[vdW-DF2] BuOH adsorbed on bare θ-TaN(0001), ending in Ta, undissociated, 1.12 molecules/nm² (remark: the surface is metastable, as it has a lower form; at best metastable, as a reacted form is lower in r2SCAN+rVV10): shortest bond from adsorbate O to surface Ta = 2.27 Å